Compound  Space group  System  Theory  Remark  Result  measured
Ga6Cr6Mn  Immm, No. 71  -  PBEsol  -  magnetization M 0.32 Bohr magnetons per atom  -
NaHCl2  Pnnm, No. 58  uniaxial [010] strain of +4.5%  TASK  -  directional harmonic mean hole mass ⟨1/mh*⟩⁻¹ 1.869 m0  -
Sn8Au2Pd3Cu  Pm, No. 6  -  r2SCAN  -  mean density of states in a window of roughly ±0.4 eV centred on EF 0.340 states/eV per atom  -
C4H8N2O4  C2/m, No. 12  -  r2SCAN  -  calculated direct gap Eg,dir 3.307 eV  -
Ca2OF2  P-3m1, No. 164  -  AFQMC  -  cohesive energy 5.361 eV per atom  -
SnTaMoS6  P3m1  at 4.5 GPa  rev-vdW-DF2  -  mean atomic volume 18.2 Å³ per atom  -
Ti2WTaC4  C2/m, No. 12  -  PBEsol+DMFT  -  largest long-lived d-shell local moment in the paramagnetic state 0.043 μ_B; maximum instantaneous local moment of a d shell 1.507 μ_B; quasi-particle mass in units of the bare band mass 1.029  -
wurtzite zinc telluride  P63mc, No. 186  +2% strain along [11-20], no Poisson relaxation  LDA  -  directional harmonic mean hole mass ⟨1/mh*⟩⁻¹ 0.232 m0; strain-induced change in total energy 2.876 meV per atom; axial stress under uniaxial loading (tensile positive) 1.623 GPa  unstrained ZnTe (zincblende, F-43m): hole mass 0.65 m_e
AlInSi2O6  P312  -  LDA  doubtful: the gap is so narrow that the bands may be inverted  electron effective mass 0.73 m0  -
Cu2Pt3Mo  P4/mmm, No. 123  biaxially strained by +0.5% in the (001) plane  r2SCAN-L  -  mean density of states in a window of roughly ±0.2 eV centred on EF 0.627 states/eV per atom; strain-induced change in total energy 0.438 meV per atom; half-trace of the in-plane stress tensor (compression negative) 1.097 GPa  -
hexagonal-diamond germanium  -  -  GFN1-xTB (tight binding)  -  second-order elastic constant C44 27.35 GPa; ν_VRH 0.304; calculated Vickers hardness (empirical relation) 4.763 GPa; polycrystalline longitudinal elastic wave velocity vl 4.755 km/s; shear sound speed (polycrystalline) 2.523 km/s; ΘD (elastic) 289.7 K  Ge (Fd-3m): longitudinal speed of sound 5400 m/s, transverse speed of sound 3.1 km/s (293 K); Ge (diamond, Fd-3m): Poisson's ratio 0.26 (300 K), Knoop hardness 800 kgf/mm², or 7.85 GPa (298 K), Debye temperature 378 K (0 K)
Ru6CoRh  Pm-3  -  r2SCAN  doubtful  magnetization M 0.11 Bohr magnetons per atom  -
Pt6TiHf3  Amm2, No. 38  biaxially strained by -0.5% in the (001) plane  PBEsol  -  mean density of states in a window of roughly ±0.2 eV centred on EF 0.514 states/eV per atom; strain-induced change in total energy 0.995 meV per atom; half-trace of the in-plane stress tensor (compression negative) -1.845 GPa  -
SnY2Te4  Cm, No. 8  pressurized to 2 GPa  HSE06  -  calculated bandgap energy 0.89 eV  -
B4PAsSb2  Amm2, No. 38  -  MACE-MPA-0 (machine-learned potential)  -  arithmetic mean of the Voigt and Reuss shear moduli 51.92 GPa; Young's modulus (Voigt–Reuss–Hill average) 138.0 GPa; ν_VRH 0.329; calculated Vickers hardness (empirical relation) 7.840 GPa; polycrystalline longitudinal elastic wave velocity vl 6.216 km/s; shear sound speed (polycrystalline) 3.141 km/s  -
BiPtBaO6  P-31m, No. 162  -  TM  doubtful: it includes the strain energy of another functional's geometry  relative energy E_rel (reference: P312 ordering) 18.14 meV per atom  -